Simulation summary

Within HISS, a nickel dopant on a hafnium site in baddeleyite-type hafnium(IV) oxide (spin magnetic moments of 2 and 1 μB in charge states +2 and +1, respectively) (remark: the same atoms are lower as another defect; such values missed their lab check) is found to have an emission linewidth at 0 K for electron capture by the +2 charge state of 0.54 eV.
Within HSE, a complex of tin on a lattice site and interstitial hydrogen in elemental silicon-I (net magnetization 0 μB (q = +1), 1 μB (q = 0), metastable geometry for q = 0) (remark: one charge is never the lowest (negative U); such values missed their lab check) is found to have a PL band width W(0 K) for hole capture by the 0 state of 0.07 eV.
Within DD-r²SCAN, interstitial iridium in 4H-carborundum (net magnetization 1 μB (q = +2), 0 μB (q = +1), metastable geometry for q = +1) (remark: one charge is never the lowest (negative U); a lower electronic state was found; such values missed their lab check) is found to have an emission linewidth at 0 K for electron capture by the +2 charge state of 0.31 eV and a PL band width W(0 K) for hole capture by the +1 state of 0.35 eV.
Within HISS, a lithium dopant on a gallium site in monoclinic gallium sesquioxide (4-fold O-coordinated Ga site, mean distance 1.84 Å, total magnetic moment 2 μB for q = 0 and 1 μB for q = -1) (remark: such values missed their lab check) is found to have an emission linewidth at 0 K for electron capture by the 0 charge state of 0.62 eV.
A germanium dopant on a nitrogen site in β-trisilicon tetranitride (3-fold Si-coordinated N site, mean distance 1.73 Å, total magnetic moment 1 μB for q = +2 and 0 μB for q = +1) was studied in HSE (remark: one charge is never the lowest (negative U); such values missed their lab check), where its emission linewidth at 0 K for electron capture by the +2 charge state equals 0.62 eV.
A beryllium dopant on an indium site in c-diindium trioxide (6-fold O-coordinated In site, mean distance 2.19 Å, total magnetic moment 2 μB for q = +1 and 1 μB for q = 0) was studied in HISS (remark: the same atoms are lower as another defect; such values missed their lab check), where its emission linewidth at 0 K for electron capture by the +1 charge state equals 0.50 eV.
Within r²SCAN, Hg on Al's site in wurtzite AlN in P63mc (net spin 1 μB at charge 0 and 0 μB at charge -1) (remark: such values missed their lab check) is found to have an emission linewidth at 0 K for electron capture by the 0 charge state of 0.42 eV.
Within HISS, P on O's site in α-quartz SiO2 in P3221 (net spin 1 μB at charge 0 and 0 μB at charge -1) (remark: such values missed their lab check) is found to have an emission linewidth at 0 K for electron capture by the 0 charge state of 0.62 eV and a PL band width W(0 K) for hole capture by the -1 state of 0.63 eV.
Within DD-r²SCAN, a tellurium dopant on an oxygen site in monoclinic zirconium(IV) oxide in P21/c, monoclinic (O site with 4 Zr ligands, mean bond length 2.21 Å, net spin moment 1 μB when the charge is +5 and 0 μB when it is +4, metastable geometry at charge +4) (remark: it has rearranged away from the named sites; one charge is never the lowest (negative U); an unsure charge correction; the host also self-traps holes; such values missed their lab check) is found to have a PL band width W(0 K) for hole capture by the +4 state of 0.45 eV.
A complex of a vacancy on the silicon sublattice and interstitial fluorine in zinc-blende SiGe (alloy with ordered site occupancy, spin-only moment 1 μ_B at charge state 0, 2 μ_B at charge state -1) was studied in r²SCAN (remark: the same atoms are lower as another defect; the spin is unsure; such values missed their lab check), where its emission linewidth at 0 K for electron capture by the 0 charge state equals 0.09 eV and its PL band width W(0 K) for hole capture by the -1 state equals 0.06 eV.
Within HISS, a rhodium dopant on a gallium site in alpha-gallium mononitride (spin magnetic moments of 0 and 1 μB in charge states +2 and +1, respectively) (remark: such values missed their lab check) is found to have an emission linewidth at 0 K for electron capture by the +2 charge state of 0.49 eV.
Within HISS, a chromium dopant on a gallium site in indium gallium zinc oxide (InGaZnO4) in P2/m, monoclinic (ordered cations, spin moment of 1 μB in the +2 charge state and 2 μB in the +1 charge state) (remark: such values missed their lab check) is found to have an emission linewidth at 0 K for electron capture by the +2 charge state of 0.57 eV.
Interstitial hydrogen in carbon (C) in Fd-3m, cubic (spin magnetic moments of 0 and 1 μB in charge states +1 and 0, respectively) was studied in HISS (remark: such values missed their lab check), where its emission linewidth at 0 K for electron capture by the +1 charge state equals 0.94 eV.